Q: What does DFT-PBEsol give for MnRuCo2Pb2 (P-3m1) (+0.75% uniaxial strain along [1-100])?
A: The density of states within about 0.2 eV of the Fermi energy is 0.570 states/eV per atom, the spin polarization near the Fermi level is 21.93 % and the largest atomic spin magnetic moment is 3.503 μB.

Q: What does PET-OMat-S (machine-learned potential) give for PdRu3Ge4 (Pm)?
A: The Hill shear modulus is 74.83 GPa, the Hill-averaged Young's modulus is 194.9 GPa, the Poisson's ratio (Hill) is 0.302, the polycrystalline P-wave velocity is 5.281 km s⁻¹, the S-wave velocity of the polycrystalline material is 2.811 km s⁻¹ and the Debye temperature (elastic) is 376.3 K.

Q: What does DFT-PBE give for W2Nb2S3Se5 (Pm) (remark: doubtful)?
A: The density of states within about 0.4 eV of the Fermi energy is 0.469 states/eV per atom.

Task: estimate the DFT-PBEsol result for carbon dioxide (P3_221) (at 5 GPa).
Answer: softest optical mode frequency at q = 0 (negative if unstable) 206.3 1/cm and average electronic part of the relative permittivity 3.493

Q: What does DFT (LDA) give for Al4PAs3 (R3m)?
A: The softest optical mode frequency at q = 0 (negative if unstable) is 61.22 1/cm.

Q: What does optB86b-vdW give for aluminum (Ia-3d)?
A: The density of states within about 0.2 eV of the Fermi energy is 0.763 states/eV per atom.

Task: estimate the DFT-PBEsol result for PtCu3 (Pm-3m).
Answer: density of states within about 0.2 eV of the Fermi energy 0.436 states/eV per atom

Task: estimate the DFT-PBE result for Ag6S2HCl (C2).
Answer: m_e* 0.31 m0

Task: estimate the rev-vdW-DF2 result for WSnS4 (P-3m1).
Answer: calculated E_g 0.00 eV

Task: estimate the DFT-PBEsol result for rock-salt BaS (Fm-3m).
Answer: calculated E_g 1.98 eV
Experimentally, it has a band gap of 4.0 eV.

Q: What does WC give for tin (P6_3/mmc) (remark: doubtful)?
A: The density of states within about 0.2 eV of the Fermi energy is 0.054 states/eV per atom.

Q: What does DFT-PBE give for MnFe2 (Fmmm) (-1.6% biaxial strain in the (010) plane)?
A: The magnetic moment is 1.71 μ_B/atom.

Task: estimate the DFT (LDA) result for In2GaSeS3 (P3m1) (+1.5% uniaxial strain along [11-20]).
Answer: density of states within about 0.2 eV of the Fermi energy 0.414 states/eV per atom

Task: estimate the DFT-PBE result for HfPtS2Se2 (P3m1).
Answer: calculated E_g 0.28 eV

Q: What does DFT-PBE give for WMo3S5Se3 (Cm) (+2.4% biaxial strain in the (100) plane)?
A: The m_e* is 0.56 m0.

Q: What does DFT-PBEsol give for a 2D sheet of BiGe2SbS5 (+0.75% biaxial strain in its plane)?
A: The calculated direct band gap is 0.686 eV.

Q: What does DFT (LDA) give for defect chalcopyrite CdAl2Te4 (I-4) (-1.5% biaxial strain in the (001) plane)?
A: The lattice parameter a is 5.952 angstrom, the unit cell dimension c is 11.88 angstrom, the volumetric mass density is 5.341 g/cm3, the ⟨d_NN⟩ is 2.629 angstrom, the minimum first-shell distance around Al is 2.605 angstrom and the distance from aluminum to the furthest atom in its first coordination sphere is 2.619 angstrom.
When unstrained CdAl2Te4 (defect chalcopyrite, I-4) is measured, a = 6.011, c = 12.21 Å (298 K, structure uncertain) and the density is 5.1 g/cm³ (structure assignment uncertain).

Q: What does DFT-PBEsol give for NiCuAl2 (P4/mmm) (+1.2% biaxial strain in the (001) plane) (remark: doubtful)?
A: The lattice strain Δd/d_0 of the (001) planes is -1.528 %.

Q: What does DFT-PBEsol give for ScIn2Al2N5 (R3m)?
A: The formation energy from the elements is -0.85 eV per atom.

Q: What does DFT (LDA) give for Sn2Pt2SSe7 (P3m1) (remark: doubtful: it includes the strain energy of another functional's geometry)?
A: The formation energy from the elements is -0.37 eV per atom.

Q: What does DFT (r2SCAN) give for KScBr4 (Cmmm) (+3% shear strain between [001] and [100])?
A: The harmonic average of the effective mass of holes over crystal directions is 2.641 m0.

Task: estimate the PBE+U result for Eu2MnGe2O7 (P-42_1m).
Answer: volume 15.8 Å³ per atom

Task: estimate the MACE-MPA-0 (machine-learned potential) result for CsRbSnI6 (I-4m2) (remark: doubtful).
Answer: volume 47.3 Å³ per atom

Task: estimate the DFT-PBEsol result for ordered Ge0.625Si0.375 (P3m1) (-2.4% uniaxial strain along [0001]) (remark: doubtful: the gap is so narrow that the bands may be crossed or inverted).
Answer: calculated direct band gap 0.025 eV